Formula, System, Functional, Remark, Complexation free energy at 25 °C (reactant complex minus separated reactants) [kJ mol⁻¹], ΔG of the adduct intermediate with respect to the separate reactants at 25 °C [kJ mol⁻¹], Free energy of the second transition state (Si–O bond breaking and 2 hydrogen transfers) with respect to the isolated reactants at 25 °C [kJ mol⁻¹], ΔG(separated reactants → product complex) at 25 °C [kJ mol⁻¹]
"aqueous cleavage of the Si-O bond of Si(CH3)-O at a corner of the cage Si4O6, whose other corners bear H (a cluster model of a low-k organosilicate) by H3PO4", "3 further explicit waters, etchant at 1 mol/L, associative path", PBE0-D3(BJ)/SMD//B3LYP-D4, this method missed its lab check, 24.9, 60.5, 67.9, -54.5